{"compound": "Li2CdSiO4", "space_group": "Pmn21", "system": "electrons in the conduction band", "method": "r2SCAN + spin-orbit coupling", "Seebeck coefficient α for a doping density of 1e+18/cm³ at 300 K [μV K⁻¹]": -386, "Seebeck coefficient α for a doping density of 1e+19/cm³ at 300 K [μV K⁻¹]": -197, "Seebeck coefficient α for a doping density of 1e+20/cm³ at 300 K [μV K⁻¹]": -61}
{"compound": "Y3SbO3", "space_group": "C2/m", "system": "holes", "method": "HSE06 + spin-orbit coupling", "Seebeck coefficient α for a doping density of 1e+18/cm³ at 300 K [μV K⁻¹]": 522, "Seebeck coefficient α for a doping density of 1e+19/cm³ at 300 K [μV K⁻¹]": 326, "Seebeck coefficient α for a doping density of 1e+20/cm³ at 300 K [μV K⁻¹]": 144, "Seebeck coefficient α for a doping density of 1e+21/cm³ at 300 K [μV K⁻¹]": 31}
{"compound": "BaSr2(AsO4)2", "space_group": "R-3m", "system": "electrons in the conduction band", "method": "r2SCAN + spin-orbit coupling", "Seebeck coefficient α for a doping density of 1e+18/cm³ at 300 K [μV K⁻¹]": -383, "Seebeck coefficient α for a doping density of 1e+19/cm³ at 300 K [μV K⁻¹]": -194, "Seebeck coefficient α for a doping density of 1e+20/cm³ at 300 K [μV K⁻¹]": -59}
{"compound": "MgTiNi2Sb2", "space_group": "I-42d", "system": "hole carriers", "method": "HSE06 + spin-orbit coupling", "Seebeck coefficient α for a doping density of 1e+18/cm³ at 300 K [μV K⁻¹]": 439, "Seebeck coefficient α for a doping density of 1e+19/cm³ at 300 K [μV K⁻¹]": 251, "Seebeck coefficient α for a doping density of 1e+20/cm³ at 300 K [μV K⁻¹]": 117, "Seebeck coefficient α for a doping density of 1e+21/cm³ at 300 K [μV K⁻¹]": 55}